Computed values

The reaction O-Mn(iPr-amd)* + H2O → O-Mn(OH)* + HiPr-amd (co-reactant's ligand exchange; following O-H* + Mn(iPr-amd)2 → O-Mn(iPr-amd)* + HiPr-amd; the grafted Mn is bonded to one O and one OH of the surface; iPr-amd = N,N'-diisopropylacetamidinato) on α-cristobalite SiO2(101) terminated by 4.9 non-geminal single silanol groups per nm² (surface supercell of 1.63 nm²) was studied in r2SCAN+rVV10 (remark: this method missed its lab check on barriers; a higher saddle may lie on the way; a lower path may exist; the saddle may be that of another motion), where its barrier height referenced to the adsorbed state equals 0.65 eV, its saddle-point energy relative to the separated reactants equals -0.20 eV, its activation energy of the reverse reaction starting from the adsorbed products equals 0.88 eV and its energetic span of the reaction path, desorption included (largest rise from any state to a later one) equals 1.71 eV.